Computed values

| Crystal | Symmetry | Case | Theory | Result |
|---|---|---|---|---|
| TiInCl6 | R-3 | - | GGA-PBEsol | elastic constant C33 58.19 GPa; elastic constant C44 26.01 GPa; Poisson's ratio (Hill average) 0.197; longitudinal speed of sound in a polycrystal 3.891 km/s; transverse speed of sound in a polycrystal 2.390 km/s; elastic Debye temperature 275.1 K |
| Mg₂La₂Sb₂P | No. 139 | - | HSE06 | elastic constant C33 117.2 GPa; elastic constant C44 26.92 GPa; Poisson's ratio (Hill average) 0.231; longitudinal speed of sound in a polycrystal 4.578 km/s; transverse speed of sound in a polycrystal 2.706 km/s; elastic Debye temperature 294.9 K |
| Xe | No. 194 | at p = 1.5 GPa | r2SCAN+D3(BJ) | elastic constant C33 22.54 GPa; elastic constant C44 4.71 GPa; Poisson's ratio (Hill average) 0.295 |
| LaHgPb | No. 186 | - | HSE06 | elastic constant C33 69.44 GPa; elastic constant C44 31.06 GPa; Poisson's ratio (Hill average) 0.333; longitudinal speed of sound in a polycrystal 2.711 km/s; transverse speed of sound in a polycrystal 1.355 km/s; elastic Debye temperature 147.4 K |
| ZrIrPb | No. 189 | - | GGA-PBEsol | elastic constant C33 189.4 GPa; elastic constant C44 70.22 GPa; Poisson's ratio (Hill average) 0.350; longitudinal speed of sound in a polycrystal 4.113 km/s; transverse speed of sound in a polycrystal 1.975 km/s; elastic Debye temperature 245.0 K |
| SiBi₄Se₇ | No. 164 | - | rVV10 | elastic constant C33 49.83 GPa; elastic constant C44 26.03 GPa; Poisson's ratio (Hill average) 0.250 |
| ordered AlP₀.₅As₀.₂₅Sb₀.₂₅ | No. 156 | - | optPBE-vdW | elastic constant C33 144.9 GPa; elastic constant C44 30.47 GPa; Poisson's ratio (Hill average) 0.258; Vickers hardness (empirical estimate) 5.781 GPa; longitudinal speed of sound in a polycrystal 6.066 km/s; transverse speed of sound in a polycrystal 3.464 km/s |
| Li₃VO₄ | No. 121 | - | GGA-PBEsol | elastic constant C33 95.65 GPa; elastic constant C44 48.34 GPa; Poisson's ratio (Hill average) 0.278; longitudinal speed of sound in a polycrystal 6.592 km/s; transverse speed of sound in a polycrystal 3.656 km/s; elastic Debye temperature 553.4 K |
| Ca₃Cu₂Cd₂P₄ | No. 164 | - | GGA-PBEsol | elastic constant C33 98.28 GPa; elastic constant C44 41.80 GPa; Poisson's ratio (Hill average) 0.234; longitudinal speed of sound in a polycrystal 5.392 km/s; transverse speed of sound in a polycrystal 3.178 km/s; elastic Debye temperature 389.5 K |
| Cs₂CeCl₆ | No. 164 | - | HSE06 | elastic constant C33 16.84 GPa; elastic constant C44 3.13 GPa; Poisson's ratio (Hill average) 0.316; longitudinal speed of sound in a polycrystal 2.332 km/s; transverse speed of sound in a polycrystal 1.210 km/s; elastic Debye temperature 124.0 K |
| La₂Ru₃CoAl₄ | No. 115 | - | GGA-PBEsol | elastic constant C33 158.6 GPa; elastic constant C44 9.33 GPa; Poisson's ratio (Hill average) 0.394; longitudinal speed of sound in a polycrystal 4.565 km/s; transverse speed of sound in a polycrystal 1.906 km/s; elastic Debye temperature 243.7 K |
| Hf3ZrSi2Te2 | P3m1 | - | r²SCAN | elastic constant C33 179.5 GPa; elastic constant C44 99.12 GPa; Poisson's ratio (Hill average) 0.260; longitudinal speed of sound in a polycrystal 4.582 km/s; transverse speed of sound in a polycrystal 2.611 km/s; elastic Debye temperature 309.7 K |